Calculated properties

rhombohedral TiTaNb2Co12 in #160, neutral titanium-on-cobalt antisite (Ti_Co) (next to 8 Co, 3 Nb and 1 Ti), 48-atom cell, from the pure elements
functional: GGA-PBEsol
remark: doubtful: the cells may differ in a second way, such as a distortion that only some of them made, so their differences needn't come from the stated change
ΔEf: 0.41 eV

orthorhombic Au6InSn3 in #36, neutral tin vacancy (V_Sn) (5-fold site), 40-atom cell, from the pure elements
functional: PET-OMat-S (machine-learned potential)
ΔEf: 0.94 eV

trigonal Ba6GaSb2 in #157, neutral oxygen interstitial (O_i), 27-atom cell, from the pure elements
functional: GGA-PBEsol
ΔEf: -4.80 eV

tetragonal CaLa2Zn in #123, neutral zinc vacancy (V_Zn), 32-atom cell, from the pure elements
functional: r2SCAN+SOC
ΔEf: 1.29 eV

tetragonal Sr2PtZn7 in #115, neutral xenon interstitial (Xe_i), 30-atom cell, from the pure elements
functional: r2SCAN+SOC
remark: doubtful: it includes the strain energy of another functional's geometry
ΔEf: 6.42 eV

tetragonal BaPd3Ga4 in #123, neutral barium vacancy (V_Ba), 32-atom cell, from the pure elements
functional: HSE
remark: doubtful: it includes the strain energy of another functional's geometry
ΔEf: 3.57 eV

monoclinic V16SiC4 in #12, neutral vanadium vacancy (Vac_V) (site 3 of 6), 42-atom cell, from the pure elements
functional: r2SCAN+D3(BJ)-ATM
ΔEf: 2.05 eV

rhombohedral Ga3AlNP3 in #160, neutral phosphorus vacancy (V_P) (site 3 of 3), 32-atom cell, from the pure elements
functional: r²SCAN
ΔEf: 2.99 eV

Y6SbTe3S2 in C2/m, neutral Y interstitial, 36-atom cell, from the pure elements
functional: LDA
remark: doubtful: it includes the strain energy of another functional's geometry
ΔEf: 2.77 eV

SrCaZn2Si2 in P-3m1, neutral Zn-on-Si antisite, 24-atom cell, from the pure elements
functional: SevenNet-0 (machine-learned potential)
ΔEf: 0.64 eV

monoclinic In2AlPSb2 in #8, neutral phosphorus-on-aluminum antisite (P_Al) (next to 2 P and 2 Sb), 36-atom cell, from the pure elements
functional: MACE-MPA-0 (machine-learned potential)
ΔEf: 1.57 eV

tetragonal TaMnPt2 in #123, neutral manganese-on-tantalum antisite (Mn_Ta), 32-atom cell, from the pure elements
functional: r2SCAN+rVV10
ΔEf: -0.32 eV

tetragonal Sr2Au4GaAl3 in #115, neutral strontium vacancy (V_Sr), 30-atom cell, from the pure elements
functional: rSCAN
remark: doubtful: it includes the strain energy of another functional's geometry
ΔEf: 3.38 eV

Zr2GaSb3 in P-4m2, neutral Ga-on-Zr antisite, 24-atom cell, from the pure elements
functional: r2SCAN+rVV10
remark: doubtful: it includes the strain energy of another functional's geometry
ΔEf: 3.73 eV

hexagonal Zr4C2SiSn in #187, neutral carbon vacancy (V_C), 32-atom cell, from the pure elements
functional: vdW-DF3-opt2
remark: doubtful: it includes the strain energy of another functional's geometry
ΔEf: 3.21 eV

orthorhombic Ni5ZnAl2 in #65, neutral nickel vacancy (V_Ni) (site 3 of 3), 32-atom cell, from the pure elements
functional: r2SCAN+rVV10
ΔEf: 1.62 eV